{"formula": "amorphous Si₃N₄ substrate covered with NH₂ at 4.3 per nm² and NH at 4.3 per nm²", "case": "etch step (*N)3Si(NH2) + HF(g) + H2O(g) → (*N)3SiF + H2O(g) + NH3(g) (HF replacing NH2, with H2O as the proton's relay), at the Si that starts bonded to N at 1.72, N at 1.75, N at 1.77 and N at 1.77 Å, whose 1.72 Å bond breaks, 1.16 nm² cell", "xc": "r2SCAN+rVV10", "remark": "one patch of a glass that a learned potential made; one site of one small amorphous model; the surface is metastable, as it has a lower form", "HOMO level of the slab before the etch step (E_vac = 0) [eV]": -4.52, "slab conduction band minimum (CBM) including surface states, relative to vacuum, before reaction [eV]": -0.78}
{"formula": "Si(100)-(2×1), with one H on each dimer atom", "case": "etch step (*O)(*Si)(*SiH)SiH + H(g) → (*O)(*SiH)SiH2 + *Si• (H• breaking the Si-Si back bond; O inserted in one of its back bonds), 1.18 nm² cell", "xc": "r2SCAN+rVV10", "remark": "its k-points omit Γ, so the gap may be too wide", "HOMO level of the slab before the etch step (E_vac = 0) [eV]": -5.35, "slab conduction band minimum (CBM) including surface states, relative to vacuum, before reaction [eV]": -3.49, "vacuum-referenced energy of the slab's highest occupied state after reaction and desorption of any volatile product [eV]": -4.81, "lowest unoccupied energy level of the slab relative to vacuum after the reaction step and removal of any gaseous product [eV]": -3.82}